Computed values

ωB97X-D3(BJ) run on gaseous CF3OO, name: trifluoromethylperoxyl radical finished: C-F bond distance = 1.320 Å, C-O bond distance = 1.421 Å, R_O–O = 1.310 Å
G₀W₀@r2SCAN + r2SCAN+rVV10 relaxation energies run on 2H-WS₂ in P6₃/mmc, P replacing W (P_W) (remark: not converged with the cell's size; not checked against measurements) finished: transition level ε(-1/0) measured from the VBM = 0.43 eV
HSE06-D3(BJ)//r2SCAN+rVV10 run on NH₂/NH-terminated β-Si₃N₄(0001) (6.0 NH₂/nm², 6.0 NH/nm²), etch step (*N)2SiF2 + HCOOH(g) → (*N)SiF2(OCHO) + *NH (HCOOH breaking the Si-N back bond; once the site has reacted with 1 HF; the site also has a dative bond to *NH2), supercell cross-section 1.50 nm² finished: calculated thin-slab bandgap (before the etch step, surface states included) = 4.39 eV, E_HOMO − E_vac of the slab before reaction = -5.19 eV, pre-reaction lowest unoccupied energy level of the slab with respect to vacuum = -0.80 eV, calculated HOMO–LUMO gap of the thin slab at the transition state, including surface states = 4.42 eV
hybrid DFT (HSE06) run on InGaZnO₄ in P2/m, missing In atom (v_In), cation-ordered cell, minimum-energy defect configuration for every charge state (remark: the supercell may bias an open shell's anisotropy; not checked against measurements) finished: biaxial strain coefficient of the formation energy ((001) plane, tensile strain positive) in charge state -2, Fermi energy at the valence-band maximum = -47 meV/%, dE^f/dε under [100] uniaxial tension, charge state -2, E_F = E_V = 6 meV/%
r2SCAN-D4//PBE0-D3(BJ) run on the gas-phase reaction SiHMe(OEt)2 + H2O → SiHMe(OH)(OEt) + EtOH (remark: not checked against measurements; the barrier from the reactants' complex may be much higher) finished: one-step activation enthalpy at 298 K relative to the separated reactants = 80.5 kJ mol⁻¹
HSE06 (relaxed in HSE06) run on nitrogen substituting for oxygen in amorphous In₂O₃, O site with O–In bonds of 2.09, 2.10 and 2.17 Å before defect formation, ε_F at the CBM, μ = ½E(N₂) and ½E(O₂) (remark: a learned potential made the glass; not checked against measurements, and a related check on crystals missed; one site in one model) finished: energy of formation for charge state +1 = 5.51 eV, energy of formation for charge state 0 = 4.43 eV, energy of formation for charge state -1 = 4.71 eV
r2SCAN+rVV10 run on single Cu adatom on the Cu(111) surface, unreacted with the surface (remark: this method missed its lab check) finished: binding energy relative to the free atom (positive = bound) = 3.19 eV
r2SCAN+rVV10 run on initially clean InP(110) after adsorption of 2.7 H atoms per nm², 1.47 nm^2 surface supercell finished: mean Bader charge before modification of surface In bonded to 1 H of the added atoms = 0.87 e, ⟨q_Bader⟩ after modification, surface In coordinated by 1 added H = 1.00 e, d_bb(In–P), mean over intact back bonds, before modification, surface In bonded to 1 added H = 2.512 Å, average length of the unbroken In–P back bonds after surface modification, for surface In atoms with 1 added H attached = 2.580 Å
rev-vdW-DF2 run on H₂ adsorbed on Ru(101̄5) already carrying 8.9 O adatoms per square nanometre, cell cross-section 1.35 nm^2 (remark: this method missed its lab check on clean surfaces; it may split as it lands; the search may have missed a lower arrangement of the layer) finished: change in adsorption energy relative to the clean surface (positive = weaker binding) = 0.40 eV
CCSD(T)//ωB97X-D3(BJ) run on the gas-phase dissociative electron attachment e⁻ + FeF(CO)2 → FeF(CO)⁻ + CO (remark: not checked against measurements; a ground state's spin is unsure; spin-contaminated) finished: E_th (thermochemical, 0 K) = -0.81 eV
PBE0-D3(BJ)//ωB97X-D3(BJ) run on electron-attachment-induced dissociation of gaseous ZnBr into Br⁻ and a neutral zinc atom (remark: not checked against measurements) finished: E_th (thermochemical, 0 K) = -1.51 eV
DFT (LDA) run on lanthanum-doped wurtzite Al₀.₇₅Sc₀.₂₅N (16.7% of cation sites), ε = -2% (biaxial), (0001) film, Al₂₈Sc₁₂La₈N₄₈ SQS supercell, collective wurtzite-to-wurtzite inversion via the layered-hexagonal geometry (remark: not checked against measurements) finished: transition-state energy for polarization switching, relative to the initial polar state = 373.8 meV per formula unit, energy of the switched state referenced to the as-built state, dopants staying on the same sites = -6.4 meV per formula unit, half the switched polarization along c = 115.4 μC/cm2
ωB97X-D3(BJ) run on gaseous MgH(iPr), name: hydrido(isopropyl)magnesium finished: distance between the central Mg atom and a coordinating H atom = 1.709 Å, distance between the central Mg atom and a coordinating C atom = 2.103 Å, C–Mg–H interatomic angle = 179 degrees
r2SCAN (VASP) run on SiC in P6₃mc, O on C's site at the stacking fault (4,1) on (0001), 4H polytype, Zhdanov symbol read towards the Si-terminated face, charge state q = 0 finished: ΔV_rel at a site remote from the fault plane = 2.8 Å3
r2SCAN-D4//ωB97X-D3(BJ) run on formation of RhH(Me-amd)Cl(CO)₂ from Rh(Me-amd)(CO)₂ and HCl by gas-phase oxidative addition, Me-amd: N,N'-dimethylacetamidinate (remark: the same calculation in ωB97M-V missed its lab check on transition metals' reaction enthalpies; a species has a lower, rearranged form; the path may end in a higher isomer of the product) finished: H(products) − H(reactants) at 298 K = -32.0 kJ mol⁻¹
rev-vdW-DF2//r2SCAN+rVV10 run on bare a-HfO₂, ligand transfer O* + NbF5 → O-NbF4* + F*, which hands F to a top Hf atom (originally bonded to 5 O), 1.19 nm^2 surface supercell (remark: not checked against measurements; a higher saddle may lie on the way; one patch of a glass that a learned potential made) finished: ΔE_TS (relative to the separated reactants) = -2.69 eV, activation energy of the reverse reaction = 0.21 eV
r2SCAN+rVV10 run on bare Si(001)-2×1 surface, reaction SiH2(g) → SiH2* (addition to dangling bonds; the Si atom bridges the two sites) at the two atoms of one dimer (bare Ge and bare Ge), periodic surface cell, 2.36 nm² finished: R_Si–Ge (product, shorter of two bonds formed) = 2.34 Å, longer of the two new Si-Ge bond distances in the product = 2.36 Å
r2SCAN+rVV10 run on H-covered Si(110) surface, apart from the reacting sites, reaction H2Se(g) → SeH* + H* (dissociative adsorption) at two bonded surface atoms (bare Si and bare Si), periodic surface cell, 1.25 nm² finished: TS distance between the Se and Si atoms that become bonded = 2.48 Å, TS distance between the H and Si atoms that become bonded = 2.35 Å, TS bond length of the Se–H bond that is cleaved = 1.56 Å, lower bound on the magnitude of the imaginary frequency at the transition state = 179 cm⁻¹
RPBE//r2SCAN+rVV10 run on clean Si(001)-2×1, with its top layer of Ge, reaction N (adatom) + Ge (top layer) → N (top layer) + Ge (adatom) (incorporation of an adatom), slab area 2.36 nm² per cell (remark: not checked against measurements) finished: incorporation energy (negative if favourable) = -0.97 eV
r2SCAN-D4//ωB97X-D3(BJ) run on gaseous SiF2Cl2, name: dichlorodifluorosilane finished: IP_ad = 11.67 eV
PBEsol on r2SCAN+rVV10 geometries run on Na in place of Pb at the head-to-tail 90° domain wall on (101) in tetragonal PbTiO3, charge -1, defect at (0, 0, 0) of the non-polar parent's cell, one defect per 89 Å² of wall (remark: not checked against measurements; a lower bound) finished: total barrier to moving the same area of domain wall with no defect present = 0.047 eV
r2SCAN+rVV10 run on HCl adsorbed on α-cristobalite SiO₂(101) with 4.9 Si-H per nm², molecular adsorbate, areal density 0.61 nm⁻² finished: shortest H-bond distance r(H···O), adsorbate Cl-H donor = 1.99 Å, largest adsorption-induced change in Cl-H bond length = 0.014 Å
DD-RSH-CAM run on monoclinic ZrO2 in P21/c, interstitial Co (remark: a lower state may be missing; a charge may not be stable; the carriers may be the host's own; this method missed its lab check) finished: q_max (stable charge states) = 4 e
DFT (PBEsol) run on Cl substituting for Al at the coincidence interface of NiAl(110) with Ta-terminated WC-type TaN(0001), one solute atom per 1.51 nm², matched at 13:20 surface cells, rotated by 16.1°, TaN strained by 1.5% and -0.6% (remark: not checked against measurements; an idealized interface, with no sites tried inside the TaN; the solute relaxes over 1 Å off that site) finished: E_seg at the most stable segregation site, relative to a substitutional site in bulk NiAl (negative if bound) = -1.77 eV